Computed values

At the rSCAN level, Ba3Al2HfO8 (Cm) shows an electron effective mass of 0.53 mₑ.

According to PBEsol+D3(BJ), GaAlO3 (Cm, #8) (external pressure of 3 GPa) has an electron effective mass of 0.32 mₑ.

According to DFT (LDA), GeC3O8 (C2) (+3% biaxial strain in the (001) plane) has an electron effective mass of 0.90 mₑ.

At the rev-vdW-DF2 level, SnGe3Cl8 (P-6m2) shows an electron effective mass of 1.42 mₑ.

According to DFT-PBEsol, ordered Mg0.25Hg0.25Zn0.5Te (Cm, #8) has an electron effective mass of 0.04 mₑ.

According to DFT-r2SCAN, HgHF (F-43m) has an electron effective mass of 0.26 mₑ.

At the DFT-PBE level, Ge2N2O (Cmc21) shows an electron effective mass of 0.31 mₑ.

At the DFT-PBE level, Mg6S5Se (P3m1, #156) shows an electron effective mass of 0.25 mₑ.